Within SevenNet-l3i5 (machine-learned potential), VRu (space group Cmmm) (remark: doubtful) is found to have a lowest optical phonon frequency at Γ (imaginary shown as negative) of -37.52 cm⁻¹.